{"formula": "β-Si3N4(0001) bearing 6.0 OH and 6.0 NH per nm², following the adsorption of 0.7 HF per nm²", "case": "1.50 nm² cell", "xc": "r2SCAN+rVV10", "remark": "from a provisional projection; the starting surface has a lower form", "mean ICOHP per F-Si bond, added F with 1 Si neighbors [eV]": -8.75, "ICOBI-derived mean bond order of F–Si bonds formed by added F having 1 Si in the first coordination shell": 0.64}
{"formula": "CdF2(111)", "case": "reaction Cd(CO)* + CO(g) → Cd(CO)2* at a top Cd atom (originally bonded to 7 F), 1.50 nm² cell", "xc": "r2SCAN+rVV10", "remark": "not checked against measurements; a state may be metastable", "ΔE_rxn for the ligand-uptake step [eV]": 1.86}
{"formula": "amorphous ternary oxide containing indium and gallium in a mole ratio of 1 to 5", "case": "Ga atom (bonded to 4 O; 3.42 Å from the defect) at interstitial H (charge +1; as a hydroxyl; nearest metals Ga at 2.5 Å, Ga at 2.6 Å, In at 2.8 Å, Ga at 2.8 Å and In at 2.9 Å)", "xc": "HSE06 on r2SCAN geometries", "remark": "such values missed their lab check; a learned potential made the glass", "NQCC C_Q for Ga-71 [MHz]": -12.2}
{"formula": "an O vacancy with added N near the interface of amorphous SiO2 on amorphous InGaZnO4 (model 2)", "case": "1.2 Å into the amorphous InGaZnO4 from interface 1", "xc": "HSE", "remark": "one site in one model; one charge is only metastable; the glass itself may hold the carrier; the defect moves or rebonds away from this site; a nearby site is lower; a lower state of another sort isn't counted; includes a wider rearrangement of the stack; an unsure charge correction; its depth differs with its charge; this method missed its lab check", "thermodynamic transition level ε(+4/+3) relative to the valence band maximum of amorphous InGaZnO4 [eV]": 3.56}
{"formula": "wurtzite GaN", "sg": "P63mc", "case": "Mg on Ga's site next to Zn on Ga's site, in its lowest form at each charge", "xc": "DD-r2SCAN", "remark": "not checked against measurements", "V_rel (q = 0) [Å3]": 5.0, "strain derivative of the formation energy in charge state 0 under tensile biaxial strain in the (001) plane [meV/%]": -107, "rate of change of the formation energy with uniaxial-stress tensile strain along [100], q = 0, lowest value over orientations [meV/%]": -50, "dE_f/dε for uniaxial stress ∥ [100] (ε > 0 in tension, q = 0, max. over orientations) [meV/%]": -7}
{"formula": "initially bare α-quartz SiO2(0001), closed by siloxane bridges, after replacing 3.5 O per nm² by S", "case": "reaction O(surface) + H2S(g) → S(surface) + H2O(g), 1.44 nm² cell", "xc": "rev-vdW-DF2//r2SCAN+rVV10", "remark": "not checked against measurements", "ΔE_r averaged over coverage from 0 to this value [eV]": 1.21, "average reaction energy from 2.8 per nm² to this coverage [eV]": 0.97}
{"formula": "wurtzite Zn0.67Mg0.33O with S on 8.33% of the anion sites", "case": "stress-free, one quasi-random Zn32Mg16O44S4 cell, single domain", "xc": "r2SCAN+rVV10", "remark": "not checked against measurements", "piezoelectric modulus e33 [C/m2]": 1.37, "piezoelectric modulus e31 [C/m2]": -0.60, "piezoelectric modulus e15 [C/m2]": -0.46, "e31,f [C/m2]": -1.32}
{"formula": "gas-phase proton-transfer reaction Ta(CH3)3Cl2 + CH3SH → Ta(CH3S)(CH3)3Cl + HCl", "xc": "CCSD(T)//ωB97X-D3(BJ)", "remark": "the same calculation in ωB97M-V missed its lab check on activation energies; its basis overbinds saddles with such heavy atoms, so the barrier is probably too low", "ΔH‡ (298 K, singlet path, vs. separated reactants) [kJ mol⁻¹]": 74.9}
{"formula": "reaction HfCp2* → Hf(cyclo[CCHCHCHCH])(Cp)* + H* on Si-terminated HfSi(210) (axes b < c < a)", "xc": "harmonic transition-state theory on rev-vdW-DF2", "remark": "this method missed its lab check on barriers", "log10 k_f(200 °C) in s⁻¹": 9.5, "log10 k_f(300 °C) in s⁻¹": 10.1, "log10 k_f(400 °C) in s⁻¹": 10.5, "log10 of the reverse reaction rate per site in s⁻¹ at unit coverages and 300 °C": 4.3}
{"formula": "amorphous ternary oxide containing indium and gallium in a mole ratio of 1 to 2", "case": "O atom (of a hydroxyl; neighbours Ga at 1.91 Å (which has 5 O), Ga at 2.07 Å (5 O), In at 2.31 Å (6 O); H at 1.003 Å; 1.0 Å from the defect) at interstitial H (charge +1; as a hydroxyl; nearest metals Ga at 2.3 Å, Ga at 2.5 Å, Ga at 2.6 Å, In at 2.8 Å and In at 2.9 Å)", "xc": "LAK on r2SCAN geometries", "remark": "such values missed their lab check; a learned potential made the glass; the sign means little, as η is near 1", "¹⁷O quadrupolar coupling constant C_Q [MHz]": -4.82, "quadrupole asymmetry parameter η": 0.87}
{"formula": "Si-Ge bond oxidation in SiGe (modeled as a Si(GeH3)(OH)F-GeH3 cluster) by peracetic acid (PAA) in aqueous solution", "case": "3 further explicit waters, etchant at 1 mol/L, multistep oxidation", "xc": "r2SCAN-D4/SMD//B3LYP-D4", "remark": "this method missed its lab check; ωB97M-V's barriers for Ge and SiGe are far above those from measured etch rates", "maximum Gibbs energy rise from the reactants or any minimum to a later transition state at 25 °C [kJ mol⁻¹]": 35.2, "log10 of the Eyring rate constant per bond (s⁻¹) at 25 °C and 1 M etchant": 6.6}
{"formula": "amorphous ternary oxide containing gallium and zinc in a mole ratio of 1 to 2", "case": "O atom (bonded to 4 Zn at 1.92 to 2.11 Å), defect-free, quenched sample 7", "xc": "r2SCAN with semicore states", "remark": "such values missed their lab check; a learned potential made the glass", "¹⁷O quadrupolar coupling constant C_Q [MHz]": 1.71}
{"formula": "silver interstitial in amorphous Ru50Zr50", "case": "relaxed from the largest voids, mean over sites", "xc": "r²SCAN", "remark": "a learned potential made the glass", "net Bader charge on Ag in the relaxed resting position [e]": -0.94, "Ag Bader volume at the local minimum [Å3]": 21.0, "on-site magnetic moment of silver in its relaxed configuration [μ_B]": 0, "first-neighbour distance of the Ag atom at its local energy minimum [Å]": 2.69}
{"formula": "Al(CH3CH(CH2)CH3)3I adsorbed on Al/Cu-terminated θ-CuAl2(101)", "xc": "rev-vdW-DF2", "minimum adsorbate–surface I–Al distance [Å]": 2.72, "minimum adsorbate–surface I–Cu distance [Å]": 2.80, "maximum Al-C bond length within the adsorbate [Å]": 2.02, "max. C-C bond length (adsorbate) [Å]": 1.54, "Al–I bond length in the adsorbate [Å]": 2.98}
{"formula": "clean Rh(111)", "case": "ordered monolayer of the phosphonic acid C7H9O3P (R-PO(OH)2 → RPO3H* + ½ H2, R = benzyl), 3.22 molecules per nm², 1 per cell", "xc": "rev-vdW-DF2", "remark": "not checked against measurements", "average reaction energy per adsorbate (uncoated surface and gas as reference, negative = favourable) [eV]": -1.87, "reaction energy per unit area relative to the uncoated surface and gas-phase molecules (negative = favorable) [eV/nm²]": -6.0, "work function of the bare surface [eV]": 5.46}
{"formula": "wurtzite BeO with Zn on 41.7% of the cation sites", "case": "stress-free, one quasi-random Be28Zn20O48 cell, uniform polarization reversal through the layered hexagonal structure", "xc": "r²SCAN", "switched charge density along c divided by two (P_s) [μC/cm²]": 105.7}
{"formula": "Ti adatom at a close-packed Ag(100) step", "xc": "transition-state theory on r2SCAN+rVV10", "remark": "this method missed its lab check on barriers; the adatom is metastable, as it's lower once it enters or rearranges the surface", "terrace diffusion hop rate per path at 25 °C [s⁻¹]": 4500, "terrace diffusion hop rate per path at 100 °C [s⁻¹]": 290000, "terrace diffusion hop rate per path at 250 °C [s⁻¹]": 3.3e+07, "terrace diffusion hop rate per path at 400 °C [s⁻¹]": 4.5e+08}
{"formula": "Cu", "sg": "Fm-3m", "case": "cleavage through a sheet of Ca on Cu sites in the (100) plane, 3.92 Ca per nm² or 1 per 4 primitive cells of the plane, neutral cell, cut between atomic planes 1.79 Å apart", "xc": "PBEsol on rescaled r2SCAN geometries", "remark": "not checked against measurements", "change in rigid work of separation per Ca atom relative to the pure crystal [eV]": -1.07, "rigid-block cohesive strength estimated at the separation of maximum traction in r2SCAN [GPa]": 19.0, "peak traction change Δσ_max/σ_max,0 relative to the pure crystal (estimated at the r²SCAN peak opening) [%]": -23.8}
{"formula": "rutile TiO2", "case": "(101) film clamped to the lattice of SnO2, space group P1, the ideal rutile cell's axes", "xc": "r2SCAN+rVV10", "remark": "this method missed its lab check; functionals disagree on how polar it is; the cell is polar, so this may be a frozen ferroelectric's response; r2SCAN+rVV10 missed a lab check of how strain shifts anatase's soft mode; undoped rutile TiO2 comes out much too soft", "ω_soft (E ∥ a) [1/cm]": 102, "polar soft-mode frequency ω_SM along b [1/cm]": 93, "soft-mode frequency along the c axis [1/cm]": 102, "soft-mode fraction of the ionic dielectric constant along a": 0.67, "soft-mode fraction of the ionic dielectric constant along b": 0.17, "relative weight of the soft mode in the phonon part of the permittivity (E ∥ c)": 0.40}
{"formula": "polar o-HfO2 co-doped on the cation sublattice with Si (3.12%) and Ce (3.12%)", "case": "stress-free, one quasi-random Hf30SiCeO64 cell", "xc": "HSE", "mean strain-clamped static permittivity, electronic plus ionic": 24.0, "static dielectric tensor component ε_11 at fixed strain, with 1 along the long axis a": 20.1, "b-axis static k value at fixed strain": 28.1, "static dielectric tensor component ε_33 at fixed strain, with 3 along the polar axis c": 23.7}
{"formula": "the reaction Si2H6* → 2 SiH3* on Si-terminated NiSi2(111) precovered with 15.6 Ni per nm²", "case": "1.15 nm² cell", "xc": "r2SCAN+rVV10//rev-vdW-DF2", "remark": "the same calculation in rev-vdW-DF2 missed its lab check on clean surfaces' barriers; the surface itself rearranges; an adsorbate has partly split", "activation energy (E_a) relative to the adsorbed reactant state [eV]": 0.40}
{"formula": "Pt_Si close to the Si4O5N2–Si(001) interface", "case": "3.4 Å into the Si from interface 1", "xc": "HSE", "remark": "one site in one model; shallow levels aren't counted", "thermodynamically stable charge state with the Fermi level at the Si valence band maximum [e]": 1, "stable defect charge at the n-type limit of the Si gap (E_F = E_CBM) [e]": -1}
{"formula": "stack of HfO2 (monoclinic, (010) orientation) between TiN(001) electrodes with its oxygen content raised by 3.7 atoms/nm²", "case": "O atom (bonded to 1 Si at 1.69 Å and 3 Hf at 2.22 to 2.46 Å; bonded to the added Si; 4.3 Å into the monoclinic HfO2(010) from the electrode's outer plane) at Si on Hf's site (3.6 Å into the monoclinic HfO2(010) from the electrode's outer plane) in a stack", "xc": "r2SCAN ΔSCF", "remark": "atoms' shifts narrowly missed their lab check; one small model of the interface; includes a wider rearrangement of the stack; the oxide's binding energies are probably too high", "O 1s XPS peak position in binding energy (E_F = 0, calibrated to one measured peak) [eV]": 532.14}
{"formula": "baddeleyite-type hafnium oxide", "case": "N(O)-Sn(Hf) associate, charge +2, spin 1/2, on the O site with 3 Hf at a mean 2.08 Å, about C1 symmetry, nucleus: N with 1 O at 1.39 Å and 2 Hf at 2.14 to 2.24 Å, part of the defect and with the most spin", "xc": "r2SCAN on HSE06 geometries", "remark": "in a test radical the isotropic part was over 25% off the all-electron value", "¹⁴N isotropic hyperfine coupling constant [MHz]": 58.4, "dipolar hyperfine coupling T of ¹⁴N (A∥ = A_iso + 2T) [MHz]": 40.6}
{"formula": "gaseous MnCp(CO)(NCMe)", "case": "name: (acetonitrile)(carbonyl)(cyclopentadienyl)manganese", "xc": "ωB97X-D3(BJ)", "remark": "a ground state's spin is unsure", "sum of Hirshfeld spin populations on C and O of the carbonyl ligand": -0.12, "Hirshfeld spin population of the NCMe ligand": 0.05}
{"formula": "deprotonation of aqueous [Ru(C2H3N3)2(H2O)4]³⁺ to give [Ru(C2H3N3)2(OH)(H2O)3]²⁺ and H⁺", "case": "ligand, in any protonation state: 1,2,4-triazole", "xc": "LC-ωPBE-D3(BJ)/SMD//B3LYP-D4 with no outer waters and a literature proton hydration energy", "remark": "the same calculation in ωB97M-V/SMD missed its lab check; the method's mean absolute error on like measurements is 4.1 log units", "−log₁₀ K_a (T = 25 °C)": -2.2}
{"formula": "the aqueous equilibrium [Zn(H2PO4)2(H2O)3] + H2PO4⁻ ⇌ [Zn(H2PO4)3(H2O)3]⁻", "case": "ligand, in any protonation state: phosphate", "xc": "r2SCAN-D4/SMD//B3LYP-D4 with no outer waters", "remark": "the same calculation in ωB97M-V/SMD missed its lab check; the method's mean absolute error on like measurements is 10.1 log units", "binding constant expressed as log10 K at 25 °C": 4.6}
{"formula": "ordered Hf0.5Zr0.5O2", "sg": "Pc", "case": "F(O)-Y(Hf) associate, polar orthorhombic phase, Hf and Zr in alternate (001) planes, charge +1, spin 1/2, on the O site with 2 Hf and 1 Zr at a mean 2.11 Å, about C1 symmetry, nucleus: Zr with 7 O at 2.05 to 2.24 Å, 2.17 Å from the atom with the most spin", "xc": "r2SCAN on HSE06 geometries", "remark": "a lower, rearranged state exists; the isotropic part lacks core polarization; in a test radical the isotropic part was over 25% off the all-electron value", "axial hyperfine parameter b of ⁹¹Zr (defined by A∥ = a + 2b) [MHz]": -0.49}
{"formula": "zinc orthostannate (Zn2SnO4)", "sg": "P4122", "case": "Al(Sn) center, with the pure elements as reservoirs", "xc": "HSE", "remark": "not checked against measurements", "formation energy with the Fermi level at midgap [eV]": -2.07, "energetically most favorable charge state, Fermi level halfway between VBM and CBM [e]": -1, "ΔE_f(q = +1) with the Fermi energy at the VBM [eV]": -2.46, "ΔE_f(q = -1) with the Fermi energy at the VBM [eV]": -0.41}
{"formula": "bare AlAs(001)-c(4×4)β", "case": "reaction AsH3(g) → AsH2* + H* (dissociative adsorption) at the two atoms of one dimer (bare As and bare As), the dimer is the middle one of its block, 1.28 nm² cell", "xc": "RPBE//r2SCAN+rVV10", "remark": "not checked against measurements; other bonds change too", "relative energy of the product (non-interacting reactants taken as zero) [eV]": 1.35}
{"formula": "niobium (Nb)", "sg": "Im-3m", "case": "freestanding 0.7-nm-thick (110)-oriented thin film, 3 atomic layers, with 6.4 F atoms/nm² adsorbed in an ordered layer on the top face", "xc": "PBEsol on rescaled r2SCAN geometries", "DOS at E_F per conductor atom [states/(eV atom)]": 1.13}
{"formula": "the aqueous cleavage of the Zn-O bond of Zn(OH)(H2O)2-OZn(OH)(H2O)2 (a cluster model of an oxide of In, Ga, Zn or Sn, such as IGZO or ITO) by HF2⁻", "case": "3 further explicit waters, etchant at 1 mol/L, a path on which the metal first binds the new group", "xc": "ωB97M-V/SMD//B3LYP-D4", "remark": "this method missed its lab check; the metal has fewer neighbors than in many solids, so may react far more easily than its film; the metal may hold too few waters; ωB97M-V's barriers on metals are below measured ones; forms with a further bridge, which can be much lower, were left out", "gas-phase electronic energy term in the Gibbs free energy barrier ΔG‡ at 25 °C [kJ mol⁻¹]": 137.2, "implicit-solvent correction to the activation free energy at 25 °C [kJ mol⁻¹]": -98.1, "ZPE contribution to ΔG‡ at 25 °C [kJ mol⁻¹]": -2.0, "thermal correction to ΔH‡ at 25 °C (ZPE not included) [kJ mol⁻¹]": -1.8, "−TΔ‡S (25 °C) [kJ mol⁻¹]": 5.0}